Relaxed structures from a DFT study of these cases:
- an O vacancy with added N near the interface of amorphous ZrO2 on amorphous SiO2
- an O vacancy near the interface of amorphous ZrO2 on amorphous SiO2

They can include metastable forms and reference structures, such as a clean host or a free molecule. Learned potentials proposed many of the starting structures, and made any amorphous part.

A periodic cell (NO149Si35Zr40, charge +2, net moment 1 μB), relaxed in r2SCAN:
225
Lattice="11 0 0 0 11 0 0 0 24.5741" pbc="T T T"
O 6.999 3.625 0.121
Zr 8.023 7.327 0.057
Si 7.992 2.325 0.156
Zr 3.238 10.766 0.175
O 0.658 8.678 0.416
O 1.176 3.267 0.52
Zr 4.322 7.606 0.804
O 7.046 1.2 0.922
O 9.321 2.752 1.015
Zr 10.601 4.655 1.106
O 6.241 8.008 1.214
Zr 10.764 10.323 1.242
O 1.575 0.269 1.259
O 8.713 5.787 1.378
O 9.014 8.67 1.392
Zr 7.257 10.035 1.479
O 3.969 0.853 1.824
O 3.324 9.219 1.919
O 9.05 0.108 2.041
Zr 2.251 2.142 2.018
O 0.601 5.956 2.29
O 4.206 3.349 2.401
O 3.468 6.674 2.43
Zr 5.699 1.937 2.568
O 0.245 9.13 2.94
O 5.837 10.748 2.928
O 0.251 1.607 2.963
O 7.411 2.993 2.951
Zr 9.278 1.906 3.099
Zr 7.862 5.002 3.095
O 9.824 4.141 3.19
Zr 1.734 7.701 3.195
O 7.56 9.12 3.337
O 1.699 3.609 3.384
Zr 9.383 8.293 3.436
Zr 3.772 10.449 3.507
Zr 3.95 5.017 3.597
O 5.938 5.458 3.625
O 2.673 1.077 3.967
O 8.378 6.626 4.234
Zr 0.364 5.072 4.311
O 8.245 0.608 4.439
O 0.002 7.198 4.507
O 2.838 8.759 4.528
O 5.489 1.659 4.551
O 2.225 6 4.612
Zr 1.147 2.063 4.927
Zr 6.757 10.108 4.888
O 10.01 2.367 5.228
O 3.852 3.8 5.284
O 4.736 10.229 5.324
O 7.583 4.392 5.425
O 9.253 9.105 5.4
O 0.336 0.167 5.505
O 6.206 8.162 5.507
O 4.477 6.264 5.637
Zr 6.57 6.177 5.739
O 1.234 3.883 5.868
O 10.157 5.327 5.983
Zr 9.316 0.384 6.134
Zr 4.49 2.089 6.171
Zr 4.221 8.313 6.182
Zr 9.958 7.384 6.321
Zr 9.028 3.688 6.536
Zr 2.777 5.165 6.578
O 2.361 1.479 6.661
O 7.41 10.615 6.796
O 8.137 6.778 7.064
Zr 1.256 10.533 7.146
O 0.442 8.44 7.222
O 8.496 1.853 7.28
O 6.032 2.77 7.388
O 2.848 9.386 7.352
O 4.711 0.717 7.816
O 3.558 3.713 7.846
O 3.373 6.823 7.788
O 1.157 5.729 7.925
O 5.971 5.665 8
O 5.137 8.707 8.027
O 10.42 10.903 7.951
Zr 6.846 0.921 8.298
O 9.129 4.293 8.502
O 0.54 3.004 8.594
Zr 2.298 2.254 8.684
Zr 1.635 7.648 8.72
O 2.11 0.272 8.983
Zr 7.866 6.063 8.995
Zr 4.064 10.187 9.018
Zr 5.386 3.778 9.072
O 9.831 6.701 9.282
Zr 0.051 4.772 9.411
Zr 4.82 7.184 9.42
O 8.556 0.977 9.71
O 6.13 10.44 9.654
O 3.139 8.506 9.776
O 6.883 7.555 9.87
O 0.431 9.07 9.916
O 6.302 2.182 9.957
Zr 10.278 10.832 9.962
O 3.782 2.575 10.118
O 7.091 4.521 10.101
O 1.019 6.512 10.44
Zr 8.249 2.86 10.521
O 4.627 5.24 10.495
N 3.562 5.996 10.749
O 9.081 9.356 10.863
O 9.91 3.938 11.045
O 1.45 4.06 11.016
Zr 10.343 7.686 10.992
O 0.124 1.204 11.052
Zr 7.037 9.341 11.057
O 5.06 8.431 11.342
O 3.887 10.727 11.386
Zr 4.174 1.676 11.816
O 8.778 6.65 11.854
Zr 0.239 2.828 12.181
Zr 1.918 5.705 12.223
Si 4.121 9.352 12.281
O 7.16 10.881 12.293
O 8.24 2.289 12.416
O 2.442 2.114 12.707
O 0.429 7.114 12.781
O 5.69 1.946 12.998
O 2.762 8.771 12.953
Si 7.179 1.268 13.118
O 7.083 8.138 13.073
Si 8.226 6.973 13.316
O 0.83 4.436 13.597
O 3.245 6.105 13.648
O 5.056 9.724 13.584
O 0.261 1.858 13.967
Si 1.806 1.504 14.125
O 2.111 10.944 14.084
O 7.638 5.75 14.182
O 9.367 7.75 14.187
Si 10.944 7.469 14.321
Si 6.107 8.706 14.3
Si 2.185 9.384 14.376
O 7.559 1.002 14.662
O 0.723 8.809 14.712
O 5.347 7.38 14.791
O 9.561 4.2 14.945
Si 4.259 6.158 14.893
O 4.949 4.689 15.002
Si 0.125 4.638 15.078
O 2.663 2.198 15.271
O 0.261 6.249 15.31
O 7.114 9.471 15.298
Si 8.199 4.912 15.47
O 3.127 9.127 15.644
Si 7.756 10.899 15.814
O 7.115 3.858 16.047
Si 5.51 3.872 16.299
O 3.533 6.389 16.329
O 9.305 10.895 16.309
O 0.717 3.915 16.374
O 4.934 2.365 16.461
Si 3.404 1.893 16.679
O 8.582 5.956 16.65
O 3.204 0.352 17.053
O 0.375 1.35 17.102
Si 3.451 9.77 17.095
O 6.952 0.263 17.162
O 5.004 9.593 17.394
Si 0.965 2.819 17.549
Si 10.023 0.583 17.604
O 4.968 4.627 17.641
Si 4.303 6.108 17.731
O 2.565 2.737 17.777
O 5.582 7.073 17.901
Si 8.917 5.801 18.227
O 2.619 9.013 18.237
Si 6.239 10.242 18.173
O 9.14 1.719 18.373
O 8.864 4.25 18.615
O 10.308 6.529 18.597
O 7.158 8.981 18.629
O 10.296 10.46 18.738
O 0.239 3.22 18.935
O 3.268 6.471 18.914
Si 6.613 7.513 19.052
Si 9.655 3.003 19.228
O 7.822 6.495 19.153
Si 2.666 7.907 19.419
O 5.852 0.065 19.504
O 1.185 7.71 19.928
Si 10.673 7.22 20.016
Si 9.778 10.139 20.247
O 9.793 8.532 20.399
O 5.944 7.445 20.513
O 8.289 10.69 20.554
O 3.568 8.454 20.668
Si 6.829 0.34 20.761
O 9.401 2.832 20.818
O 6.954 1.927 20.987
O 10.486 6.117 21.203
O 10.761 10.896 21.301
Si 4.668 7.573 21.476
Si 8.105 2.742 21.777
O 3.951 6.181 21.868
O 6.107 10.7 22.059
O 7.566 4.211 22.172
Si 0.311 0.335 22.745
O 0.893 1.866 22.739
O 1.009 7.487 22.717
Si 10.649 6.546 22.76
O 5.282 8.305 22.815
O 2.474 4.1 22.905
O 5.058 4.12 23.028
Si 3.765 5.096 23.069
O 1.606 10.285 23.062
O 8.398 1.971 23.193
O 9.379 7.402 23.234
Si 6.064 9.665 23.264
Si 6.565 4.541 23.408
Si 1.881 2.787 23.648
Si 1.503 8.688 23.641
O 10.774 5.334 23.838
O 6.691 6.075 23.824
O 10.338 0.057 23.982
O 3.076 8.676 24.039
O 7.494 9.365 23.962
O 3.028 1.792 24.246
O 3.753 5.937 24.445
O 5.235 10.259 24.545

A periodic cell (NO149Si35Zr40, charge +1), relaxed in r2SCAN:
225
Lattice="11 0 0 0 11 0 0 0 24.5741" pbc="T T T"
O 6.999 3.655 0.113
Zr 8.033 7.361 0.052
Si 7.965 2.326 0.176
Zr 3.237 10.737 0.245
O 1.176 3.251 0.533
O 0.678 8.649 0.456
O 7.015 1.204 0.938
Zr 4.312 7.577 0.885
O 9.293 2.757 1.037
Zr 10.61 4.645 1.106
O 1.536 0.255 1.285
O 8.722 5.747 1.267
O 6.233 8.005 1.255
Zr 10.74 10.292 1.263
O 8.986 8.665 1.445
Zr 7.234 10.045 1.529
O 3.942 0.828 1.879
O 3.316 9.217 1.958
O 9.04 0.116 2.055
Zr 2.227 2.125 2.062
O 0.554 5.971 2.308
O 4.167 3.303 2.441
O 3.4 6.67 2.46
Zr 5.654 1.914 2.7
Zr 7.809 4.959 2.92
O 0.231 1.643 2.998
O 7.378 2.96 2.958
O 0.207 9.142 2.985
O 5.8 10.77 2.994
Zr 9.269 1.906 3.13
O 9.771 4.157 3.17
Zr 1.69 7.704 3.249
O 1.701 3.643 3.383
O 7.551 9.2 3.402
O 5.883 5.438 3.463
Zr 9.351 8.328 3.528
Zr 3.872 4.986 3.606
Zr 3.711 10.442 3.58
O 2.6 1.064 3.978
O 8.245 6.611 4.062
Zr 0.309 5.081 4.318
O 8.234 0.619 4.483
O 2.178 6.019 4.627
O 10.937 7.203 4.567
O 2.788 8.758 4.569
O 5.443 1.683 4.697
Zr 1.127 2.086 4.988
Zr 6.693 10.185 4.959
O 9.964 2.401 5.243
O 3.813 3.827 5.306
O 7.43 4.372 5.388
O 4.671 10.228 5.368
Zr 6.588 6.247 5.47
O 6.187 8.237 5.511
O 9.205 9.042 5.503
O 0.289 0.216 5.564
O 4.518 6.266 5.58
O 1.187 3.923 5.852
O 10.035 5.323 5.905
Zr 9.274 0.439 6.208
Zr 4.22 8.302 6.245
Zr 4.474 2.204 6.376
Zr 8.899 3.721 6.5
Zr 9.951 7.349 6.451
Zr 2.741 5.18 6.585
O 2.342 1.518 6.709
O 7.351 10.702 6.87
O 8.023 6.714 6.991
O 0.413 8.531 7.222
Zr 1.252 10.607 7.202
O 8.445 1.903 7.327
O 2.812 9.409 7.406
O 5.957 2.84 7.671
O 3.29 6.884 7.669
O 4.719 0.681 7.837
O 1.024 5.822 7.777
O 3.448 3.706 7.876
O 10.383 10.95 7.996
O 5.104 8.699 8.072
O 5.775 5.741 8.285
Zr 6.778 1.007 8.381
O 0.43 3.042 8.422
O 9.11 4.436 8.378
Zr 1.634 7.679 8.641
Zr 2.183 2.336 8.855
O 2.125 0.319 9.011
Zr 7.781 6.075 8.964
Zr 4.04 10.169 9.053
O 9.79 6.804 9.167
Zr 10.953 4.771 9.277
Zr 5.155 4.008 9.419
Zr 4.822 7.165 9.567
O 6.106 10.48 9.689
O 8.478 1.024 9.795
O 3.129 8.436 9.833
O 6.961 7.64 9.884
O 0.429 9.101 9.903
Zr 10.241 10.831 9.982
O 7.184 4.463 10.06
O 3.683 2.633 10.2
O 1.028 6.455 10.305
O 6.094 2.21 10.38
N 3.705 5.535 10.401
Zr 8.136 2.829 10.725
O 1.435 3.948 10.773
O 0.215 1.193 10.949
O 5.072 5.463 10.948
Zr 10.375 7.67 10.933
O 9.107 9.363 10.939
O 9.891 3.85 10.975
Zr 7.059 9.375 11.062
O 5.11 8.426 11.388
O 3.941 10.705 11.402
Zr 4.446 1.639 11.757
O 8.836 6.594 11.792
Zr 2.092 5.609 11.937
Zr 0.3 2.813 12.088
Si 4.186 9.36 12.321
O 7.124 10.944 12.313
O 2.598 2.083 12.601
O 8.225 2.318 12.626
O 0.576 7.079 12.646
O 2.847 8.75 12.979
O 7.193 8.159 13.06
Si 7.169 1.252 13.267
O 5.683 1.927 13.253
Si 8.313 6.96 13.254
O 0.936 4.407 13.435
O 3.352 6.034 13.426
O 5.138 9.712 13.619
O 0.383 1.843 13.858
Si 1.945 1.507 13.998
O 7.702 5.765 14.143
O 9.504 7.706 14.075
O 2.183 10.933 14.08
Si 0.087 7.41 14.182
Si 6.177 8.651 14.287
Si 2.256 9.378 14.377
Si 4.31 6.083 14.716
O 5.397 7.309 14.678
O 0.808 8.755 14.667
O 7.618 0.879 14.763
O 9.639 4.185 14.774
Si 0.218 4.59 14.92
O 5.008 4.623 14.872
O 2.741 2.212 15.188
O 0.382 6.189 15.179
Si 8.293 4.872 15.375
O 7.145 9.349 15.376
O 3.196 9.13 15.653
O 7.185 3.834 15.948
Si 7.789 10.773 15.904
O 3.556 6.33 16.144
Si 5.573 3.847 16.188
O 0.733 3.853 16.249
O 4.996 2.347 16.421
O 9.336 10.785 16.398
Si 3.451 1.907 16.604
O 8.722 5.86 16.587
O 3.226 0.376 17.01
O 0.399 1.318 17.082
Si 3.432 9.794 17.107
O 6.969 0.169 17.232
Si 0.991 2.805 17.463
O 5.014 4.637 17.507
Si 10.078 0.538 17.638
Si 4.314 6.106 17.565
O 4.944 9.595 17.557
O 2.594 2.755 17.69
O 5.587 7.077 17.78
Si 8.958 5.745 18.182
O 2.512 9.04 18.19
Si 6.222 10.214 18.279
O 9.197 1.676 18.412
O 8.879 4.208 18.625
O 10.326 6.486 18.607
O 3.256 6.48 18.73
O 7.105 8.936 18.744
O 10.383 10.441 18.788
O 0.278 3.235 18.854
O 7.816 6.451 19.03
Si 6.575 7.428 19.003
Si 9.713 2.986 19.227
Si 2.663 7.886 19.321
O 5.89 0.086 19.589
O 1.225 7.629 19.925
Si 10.7 7.181 20.02
Si 9.831 10.113 20.28
O 5.892 7.201 20.444
O 9.834 8.503 20.406
O 3.619 8.428 20.531
O 8.344 10.678 20.582
Si 6.907 0.383 20.806
O 9.505 2.849 20.834
O 7.067 1.975 20.956
O 10.503 6.095 21.219
O 10.819 10.853 21.337
Si 4.663 7.552 21.416
Si 8.196 2.776 21.79
O 3.872 6.237 21.923
O 6.201 10.833 22.149
O 7.657 4.246 22.185
O 1.024 7.489 22.726
O 5.319 8.394 22.658
Si 0.35 0.307 22.783
O 0.928 1.838 22.766
Si 10.674 6.536 22.772
O 2.52 4.075 22.945
O 5.113 4.168 22.942
Si 3.793 5.101 23.089
O 1.643 10.259 23.117
O 8.417 1.992 23.213
O 9.409 7.399 23.251
Si 6.073 9.701 23.261
Si 6.608 4.577 23.384
Si 1.91 2.765 23.684
Si 1.531 8.656 23.684
O 10.823 5.322 23.837
O 6.705 6.116 23.794
O 10.346 0.025 23.992
O 7.485 9.366 23.987
O 3.106 8.619 24.076
O 3.042 1.765 24.293
O 3.827 5.89 24.496
O 5.223 10.237 24.553

A periodic cell (NO149Si35Zr40, charge +1), relaxed in r2SCAN:
225
Lattice="11 0 0 0 11 0 0 0 24.5741" pbc="T T T"
O 7.004 3.689 0.071
Zr 8.024 7.364 0.079
Si 7.979 2.382 0.171
Zr 3.243 10.781 0.248
O 0.69 8.696 0.46
O 1.169 3.295 0.555
O 7.03 1.265 0.945
Zr 4.3 7.594 0.91
O 9.289 2.817 1.06
Zr 10.592 4.69 1.165
O 6.219 8.008 1.217
O 1.554 0.294 1.295
Zr 10.75 10.336 1.265
O 9.015 8.73 1.39
O 8.687 5.875 1.482
Zr 7.247 10.087 1.492
O 3.951 0.875 1.892
O 9.038 0.153 2.033
O 3.31 9.241 1.988
Zr 2.229 2.167 2.078
O 0.608 5.967 2.326
O 4.194 3.365 2.488
O 3.443 6.69 2.522
Zr 5.677 1.954 2.692
O 0.225 1.657 2.997
O 7.377 3.043 3.01
O 0.209 9.154 2.976
O 5.821 10.775 2.961
Zr 9.254 1.946 3.124
O 9.806 4.188 3.237
Zr 7.843 5.041 3.197
Zr 1.702 7.731 3.29
O 7.514 9.099 3.314
O 1.702 3.644 3.425
Zr 9.349 8.29 3.432
Zr 3.73 10.479 3.571
Zr 3.917 5.02 3.698
O 5.915 5.479 3.717
O 2.595 1.078 4.001
O 8.174 0.625 4.401
Zr 0.361 5.088 4.373
O 8.339 6.659 4.367
O 10.942 7.199 4.508
O 5.365 1.667 4.649
O 2.736 8.817 4.642
O 2.2 6.036 4.685
Zr 6.729 10.088 4.896
Zr 1.111 2.069 5
O 9.966 2.396 5.233
O 4.715 10.188 5.322
O 3.857 3.844 5.401
O 9.188 9.121 5.355
O 7.592 4.421 5.526
O 0.258 0.216 5.559
O 6.183 8.176 5.596
O 4.455 6.319 5.723
Zr 6.541 6.197 5.828
O 1.238 3.905 5.876
Zr 9.219 0.418 6.124
O 10.152 5.369 6.066
Zr 4.422 2.095 6.346
Zr 9.851 7.398 6.334
Zr 4.192 8.388 6.305
Zr 9.059 3.699 6.637
O 2.341 1.492 6.745
Zr 2.775 5.181 6.669
O 7.331 10.673 6.777
O 8.087 6.798 7.189
O 0.486 8.303 7.166
Zr 1.031 10.371 7.166
O 8.427 1.881 7.282
O 5.916 2.823 7.561
O 2.805 9.525 7.582
O 4.838 0.528 7.689
O 3.38 6.881 7.834
O 10.021 10.475 7.816
O 1.18 5.701 7.932
O 3.41 3.703 8.027
O 5.142 8.751 8.108
O 0.141 3.07 8.18
O 5.896 5.748 8.196
Zr 6.801 0.97 8.312
O 8.921 4.325 8.58
Zr 1.921 2.288 8.706
Zr 1.67 7.611 8.747
O 1.131 0.411 8.893
Zr 5.25 3.944 9.224
Zr 7.882 6.101 9.163
Zr 4.076 10.385 9.219
Zr 10.938 4.708 9.307
O 9.913 6.655 9.31
Zr 4.878 7.329 9.466
O 8.482 1.057 9.746
O 3.481 1.438 9.718
O 6.135 10.497 9.698
Zr 10.226 10.774 9.839
O 6.899 7.66 9.886
O 3.202 8.458 9.889
O 0.475 8.972 9.897
O 6.072 2.237 10.113
O 6.976 4.61 10.269
O 1.187 6.325 10.412
O 1.398 3.66 10.519
O 4.035 5.429 10.497
Zr 8.093 2.893 10.663
O 9.151 9.269 10.844
O 9.878 3.851 11.032
Zr 10.492 7.617 11.048
N 4.087 4.1 11.13
Zr 7.118 9.411 11.089
O 10.882 1.013 11.21
O 5.152 8.473 11.411
O 4.027 10.796 11.47
Zr 4.216 2.011 11.577
O 8.797 6.564 11.708
Zr 2.269 5.354 11.935
Zr 0.227 2.687 12.082
O 7.312 10.892 12.343
Si 4.255 9.459 12.354
O 8.052 2.381 12.547
O 2.382 2.018 12.551
O 0.706 7.002 12.665
O 5.549 1.758 13.021
O 2.91 8.846 13.009
O 7.246 8.158 13.054
Si 7.073 1.24 13.198
Si 8.346 6.942 13.201
O 1.003 4.376 13.361
O 3.408 6.081 13.381
O 5.231 9.749 13.648
O 9.601 7.677 13.934
Si 1.852 1.499 14.031
O 0.311 1.956 13.974
O 7.748 5.776 14.127
Si 0.171 7.333 14.169
O 1.963 10.925 14.167
Si 6.245 8.669 14.29
Si 2.263 9.387 14.402
O 7.477 0.953 14.738
O 9.649 4.147 14.694
Si 4.353 6.12 14.69
O 5.456 7.326 14.674
O 0.883 8.643 14.733
O 5.035 4.65 14.839
Si 0.239 4.504 14.852
O 2.795 2.196 15.118
O 0.388 6.095 15.156
Si 8.341 4.864 15.345
O 7.219 9.376 15.37
O 3.254 9.196 15.649
O 7.21 3.862 15.934
Si 7.768 10.852 15.868
O 3.574 6.363 16.102
O 0.735 3.8 16.203
Si 5.598 3.882 16.164
O 9.325 10.905 16.339
O 5.022 2.383 16.383
Si 3.48 1.933 16.56
O 8.81 5.833 16.558
O 3.256 0.419 17.019
O 0.438 1.306 17.108
Si 3.449 9.836 17.116
O 6.968 0.199 17.223
Si 1.015 2.805 17.451
O 5.029 4.677 17.475
Si 4.32 6.142 17.532
Si 10.078 0.567 17.622
O 2.623 2.795 17.635
O 4.948 9.625 17.596
O 5.583 7.12 17.759
Si 8.991 5.759 18.165
O 2.503 9.071 18.173
Si 6.241 10.246 18.284
O 9.223 1.71 18.414
O 8.903 4.234 18.644
O 10.344 6.506 18.625
O 3.25 6.506 18.688
O 7.12 8.963 18.743
O 0.311 3.263 18.836
O 10.342 10.44 18.756
O 7.818 6.473 18.961
Si 6.582 7.454 18.979
Si 9.75 3.014 19.23
Si 2.668 7.911 19.297
O 5.92 0.121 19.594
O 1.246 7.641 19.936
Si 10.718 7.199 20.039
Si 9.844 10.135 20.273
O 5.907 7.206 20.425
O 9.861 8.527 20.419
O 3.643 8.45 20.491
O 8.361 10.691 20.602
Si 6.931 0.409 20.816
O 9.552 2.872 20.838
O 7.109 1.998 20.957
O 10.508 6.125 21.249
O 10.846 10.892 21.314
Si 4.676 7.578 21.391
Si 8.237 2.803 21.787
O 3.87 6.278 21.918
O 7.672 4.271 22.15
O 6.214 10.874 22.158
O 5.317 8.435 22.627
Si 0.366 0.339 22.771
O 0.94 1.874 22.774
Si 10.654 6.582 22.802
O 1.026 7.509 22.754
O 5.114 4.208 22.911
O 2.515 4.12 22.962
Si 3.796 5.14 23.083
O 1.661 10.291 23.11
O 8.463 2.036 23.22
Si 6.617 4.603 23.343
O 9.395 7.459 23.262
Si 6.07 9.728 23.253
Si 1.906 2.809 23.703
Si 1.542 8.691 23.691
O 6.739 6.138 23.752
O 10.753 5.379 23.894
O 10.367 0.053 23.982
O 7.476 9.38 23.986
O 3.116 8.657 24.093
O 3.044 1.814 24.312
O 3.84 5.921 24.496
O 5.229 10.283 24.547

A periodic cell (NO149Si35Zr40, charge +1), relaxed in r2SCAN:
225
Lattice="11 0 0 0 11 0 0 0 24.5741" pbc="T T T"
Zr 8.04 7.353 0.049
Si 7.955 2.292 0.207
O 6.998 3.631 0.165
Zr 3.26 10.723 0.236
O 1.174 3.242 0.526
O 0.651 8.644 0.473
Zr 4.301 7.542 0.883
O 7.014 1.173 0.972
O 9.281 2.726 1.065
Zr 10.608 4.615 1.113
O 6.217 7.993 1.243
O 1.566 0.209 1.293
O 8.721 5.724 1.262
Zr 10.753 10.284 1.34
O 8.966 8.614 1.471
Zr 7.223 10.001 1.549
O 3.963 0.801 1.875
Zr 2.223 2.086 2.049
O 3.352 9.184 1.962
O 9.008 0.056 2.092
O 0.529 5.925 2.334
O 4.141 3.272 2.475
O 3.394 6.619 2.465
Zr 5.627 1.872 2.738
Zr 7.792 4.923 2.888
O 0.174 1.541 2.96
O 7.346 2.928 3.007
O 0.186 9.055 3.022
O 5.802 10.719 3.016
Zr 9.224 1.855 3.147
O 9.734 4.119 3.183
Zr 1.673 7.621 3.287
O 1.625 3.563 3.373
O 7.52 9.096 3.42
O 5.872 5.382 3.525
Zr 3.859 4.952 3.648
Zr 9.329 8.239 3.568
Zr 3.709 10.394 3.577
O 2.542 0.988 3.91
O 8.223 6.508 4.096
Zr 0.272 4.998 4.351
O 8.182 0.543 4.499
O 2.148 5.948 4.625
O 10.91 7.109 4.624
O 2.771 8.696 4.592
O 5.314 1.614 4.709
Zr 1.08 1.995 4.956
Zr 6.682 10.07 4.979
O 9.923 2.332 5.234
O 3.772 3.778 5.345
O 4.664 10.129 5.367
O 0.241 0.121 5.534
O 7.369 4.27 5.517
Zr 6.557 6.144 5.523
O 9.191 8.964 5.523
O 4.466 6.211 5.616
O 6.171 8.139 5.578
O 1.165 3.84 5.835
O 10 5.212 5.986
Zr 9.255 0.314 6.186
Zr 4.198 8.245 6.27
Zr 4.325 2.104 6.388
Zr 8.871 3.624 6.547
Zr 9.989 7.252 6.524
O 2.334 1.362 6.564
Zr 2.684 5.101 6.632
O 7.362 10.561 6.892
O 8.03 6.638 7.032
O 0.383 8.546 7.245
Zr 1.273 10.584 7.174
O 8.373 1.797 7.27
O 2.796 9.34 7.457
O 5.868 2.788 7.653
O 0.919 5.915 7.656
O 4.753 0.549 7.79
O 3.301 6.786 7.78
O 3.297 3.661 7.951
O 10.413 10.97 8.005
O 5.085 8.672 8.114
Zr 6.765 0.914 8.35
O 0.407 3.124 8.313
O 5.763 5.701 8.263
O 8.888 4.189 8.578
Zr 1.626 7.683 8.649
O 2.114 0.28 9.01
Zr 7.748 6.053 8.998
O 9.772 6.702 9.13
Zr 4.018 10.202 9.127
Zr 1.919 2.288 9.283
Zr 5.13 3.872 9.256
Zr 10.956 4.802 9.255
Zr 4.801 7.189 9.531
O 8.524 1.068 9.722
O 6.134 10.466 9.726
O 6.868 7.579 9.901
O 3.143 8.404 9.867
O 0.462 9.087 9.919
Zr 10.252 10.844 9.96
O 3.781 2.439 10.055
O 6.191 2.242 10.25
O 6.923 4.597 10.248
O 1.087 6.358 10.271
Zr 8.19 3 10.429
O 3.991 5.428 10.454
O 0.297 1.378 10.748
O 1.358 3.805 10.698
O 9.116 9.298 10.769
Zr 10.454 7.609 10.94
O 9.835 4.12 10.962
Zr 7.102 9.352 11.08
O 5.097 8.482 11.381
O 3.985 10.842 11.423
Zr 4.626 1.866 11.831
O 8.817 6.681 11.8
Zr 2.511 5.226 11.922
Zr 10.963 2.855 12.148
O 8.779 2.216 12.33
Si 4.214 9.481 12.306
O 7.491 10.893 12.284
O 2.475 2.171 12.551
N 3.415 3.369 12.6
O 0.537 7.169 12.619
O 6.218 2.065 13.015
O 2.904 8.844 12.99
Si 7.629 1.276 13.095
O 7.184 8.198 13.064
Si 8.319 7.016 13.276
O 0.87 4.349 13.389
O 3.417 6.181 13.424
O 5.223 9.859 13.562
O 0.259 1.778 13.837
O 2.156 0.004 13.996
Si 1.828 1.553 14.011
O 7.677 5.821 14.15
Si 0.089 7.464 14.144
O 9.489 7.74 14.134
Si 6.214 8.786 14.283
Si 2.246 9.45 14.35
O 7.996 0.98 14.641
O 9.605 4.219 14.694
Si 4.333 6.237 14.743
O 5.397 7.487 14.744
O 0.813 8.806 14.656
Si 0.187 4.632 14.872
O 5.059 4.791 14.885
O 0.403 6.217 15.117
O 2.648 2.261 15.17
O 7.235 9.502 15.304
Si 8.282 4.905 15.356
O 3.17 9.266 15.645
Si 7.942 10.895 15.826
O 7.18 3.871 15.946
O 0.649 3.896 16.226
Si 5.568 3.953 16.178
O 3.542 6.43 16.158
O 4.934 2.467 16.349
O 9.439 10.793 16.445
Si 3.402 2.01 16.585
O 8.77 5.843 16.58
O 3.202 0.49 17.045
O 7.056 0.337 17.106
O 0.434 1.384 17.127
Si 3.476 9.91 17.09
O 5.035 9.774 17.369
Si 0.96 2.902 17.47
O 5.036 4.742 17.511
Si 4.295 6.193 17.579
Si 10.134 0.576 17.689
O 2.571 2.899 17.657
O 5.516 7.225 17.796
Si 6.304 10.355 18.137
Si 8.939 5.767 18.185
O 2.66 9.118 18.226
O 9.22 1.71 18.431
O 10.312 6.49 18.621
O 7.155 9.048 18.601
O 8.815 4.248 18.693
O 3.234 6.518 18.756
O 10.453 10.493 18.846
O 0.244 3.333 18.858
O 7.775 6.533 18.945
Si 6.583 7.57 18.95
Si 9.691 3.032 19.255
Si 2.679 7.943 19.345
O 5.946 0.174 19.478
O 1.2 7.737 19.869
Si 10.703 7.209 20.016
Si 9.838 10.123 20.304
O 5.947 7.403 20.424
O 9.804 8.511 20.401
O 8.349 10.7 20.549
O 3.59 8.425 20.609
Si 6.903 0.38 20.764
O 9.49 2.851 20.86
O 7.047 1.964 21.001
O 10.55 6.111 21.212
Si 4.696 7.56 21.425
O 10.785 10.83 21.411
Si 8.187 2.759 21.824
O 3.98 6.176 21.867
O 6.174 10.729 22.049
O 7.656 4.229 22.233
O 1.034 7.49 22.742
O 5.313 8.339 22.727
Si 0.337 0.301 22.841
O 0.918 1.83 22.778
Si 10.69 6.527 22.777
O 2.527 4.055 22.916
O 5.116 4.116 22.993
Si 3.808 5.074 23.063
O 1.637 10.257 23.145
O 8.404 1.965 23.242
O 9.406 7.374 23.237
Si 6.083 9.678 23.247
Si 6.604 4.549 23.433
Si 1.912 2.76 23.679
Si 1.519 8.658 23.713
O 10.832 5.313 23.845
O 6.692 6.086 23.842
O 7.494 9.358 23.982
O 10.356 0.037 24.072
O 3.095 8.616 24.098
O 3.037 1.759 24.301
O 3.789 5.889 24.454
O 5.241 10.266 24.516
